Calculated properties

crystal; space group; system; functional; remark; result
Ge₇C; Imm2, #44; neutral C_Ge center (site 2 of 7), periodic cell with 32 atoms; optPBE-vdW; -; theoretical ε(lowest unoccupied) − ε(highest occupied) 0.000 eV
CuMo7N8; Aem2; middle pair; GGA-PBEsol; doubtful: the cells may differ in a second way, such as a distortion that only some of them made, so their differences needn't come from the stated change; density of states N(E) averaged over approximately EF ± 0.4 eV 0.427 states/eV per atom